formula; case; theory; remark; Ta 4f7/2 binding energy shift relative to the substrate peak [eV]
bare θ-TaN(0001), ending in Ta; "surface Ta atom (bonded to 3 N, and to O of the adsorbate; level with the adsorbate-free surface's top heavy atom) beside reacted MeOH (split into CH3O (on Ta) and H (on Ta)), adsorbate coverage of 1.12 per nm²"; RPBE ΔSCF on r2SCAN+rVV10 geometries; "its lab check passed, but had no case like this; the surface is metastable, as it has a lower form; other products may be lower"; -0.52